Simulation summary

monoclinic Mg4AgSn intermetallic (C2/c, monoclinic) by r²SCAN -> imaginary part of the interband dielectric function at 0.5 eV 99, imaginary part of the interband dielectric function at 0.75 eV 72, imaginary part of the interband dielectric function at 1 eV 58, imaginary part of the interband dielectric function at 1.25 eV 52, imaginary part of the interband dielectric function at 1.5 eV 46, imaginary part of the interband dielectric function at 2 eV 25
triclinic NiV2F12 (nickel vanadium fluoride) (P-1, triclinic) by r²SCAN+U+rVV10 -> elastic stiffness constant C45 3.6 GPa, elastic stiffness constant C46 -1.2 GPa, elastic stiffness constant C56 -4.7 GPa
tetragonal SrRhPdGe2 (strontium rhodium palladium germanide) (P4/nmm, tetragonal) by r²SCAN -> incompressibility 102 GPa
orthorhombic NiBi3 intermetallic (Pnma, orthorhombic) by r²SCAN+rVV10 -> Bader volume averaged over Ni sites 13.3 Å^3, Bader volume averaged over Bi sites 30.4 Å^3